r2SCAN+rVV10 run on TaCl5/a-Al2O3 with 7.2 surface OH groups per nm², coverage 0.90 per nm², intact (remark: one small patch, and a learned potential made the glass; the surface is metastable, as it has a lower form; a bond of the surface opens) finished: shortest Ta_ads–O_surf bond distance = 1.84 Å, smallest H-acceptor separation among surface-donated O-H···Cl hydrogen bonds = 1.96 Å, largest Ta-Cl bond length change upon adsorption = 0.221 Å